Crystal & Space group & Theory & Result \\
\hline
KNaHfF6 & P-31c & r2SCAN meta-GGA & ab-plane effective electron mass 0.63 m_e; effective electron mass in the c direction 0.67 m_e \\
AgSc(SeO$_{4}$)$_{2}$ & C2/m, #12 & r2SCAN meta-GGA & effective mass of electrons along the crystallographic b axis 0.46 m_e; electron mass 11° off the [101] direction 0.61 m_e; electron mass 21° off the [10$\bar{1}$] direction 0.77 m_e \\